First-principles data

MoNi7 in P-6m2, -1% equibiaxial strain in (0001) by PET-OMat-S (machine-learned potential) → volume 11.2 Å³ per atom
CrNiF6 in R-3 by SevenNet-0 (machine-learned potential) → volume 13.3 Å³ per atom